Simulation summary

Calculations on the Y_Zr-F_O associate in baddeleyite (zirconium(IV) oxide) (charge -1, spin 1/2, on the O site with 3 Zr at a mean 2.09 Å, about C1 symmetry, nucleus: Zr with 7 O at 2.08 to 2.26 Å, 3.24 Å from the atom with the most spin) with r2SCAN on HSE06 geometries (remark: hardly checked against measurements for such a metal; the orbital term is left out, and may be large; the isotropic part lacks core polarization; in a test radical the isotropic part was over 25% off the all-electron value) yield a b(⁹¹Zr) (axial hf coupling, A∥ = a + 2b) of -5.99 MHz.